DFT results

compound; symmetry; system; method; remark; result
WMoSSe3; P3m1; +3% shear strain between [1-100] and [11-20]; HSE06@PBE; -; calculated smallest direct gap 2.048 eV
FeGeSSe; Pmc2_1; -; MACE-MPA-0 (machine-learned potential); not the ground state; energy of formation 0.0 eV per atom